Calculated properties

## CuPt-ordered In2SbAs [R3m], (01-18) surface
r²SCAN+rVV10 results
γ_surf: 0.59 J/m²

## CsSbSe2(10-2) slab [P21/c, No. 14]
r²SCAN+rVV10 results
γ_surf: 0.26 J/m²

## Zr4AgIn3(001) slab [I4/mmm, No. 139]
r²SCAN results
γ_surf: 1.70 J/m²

## CsTlHg2S4 [I222], (010) surface
r²SCAN results
γ_surf: 0.14 J/m²

## Y3CrO6 [R-3], (21-31) surface
r²SCAN results
remark: may be polar
γ_surf: 1.41 J/m²

## Al4C3 [P63mc], (20-21) surface
r²SCAN results
remark: may be polar
γ_surf: 1.93 J/m²

## Ba2LaSbO6(01-12) slab [R-3, No. 148]
r²SCAN results
γ_surf: 0.98 J/m²

## Sr2ZnAl7(100) slab [P-4m2, No. 115]
r²SCAN results
γ_surf: 0.91 J/m²

## MnIrSi(101) slab [Pnma, No. 62]
r²SCAN results
γ_surf: 1.90 J/m²

## Ta3O7F(310) slab [Cmmm, No. 65]
r²SCAN results
γ_surf: 0.84 J/m²

## scandium aluminate perovskite(120) slab
r²SCAN results
γ_surf: 1.86 J/m²

## Hf2Se3 [Cc], (001) surface
r²SCAN+rVV10 results
γ_surf: 0.89 J/m²